{"formula": "tetragonal Ba2AgZn4Ge3", "sg": "P-4m2, tetragonal", "case": "neutral Zn-site vacancy (site 2 of 3), 40-atom simulation cell, with respect to the elemental phases", "xc": "r2SCAN+SOC", "remark": "doubtful: it includes the strain energy of another functional's geometry", "defect formation energy [eV]": 0.8}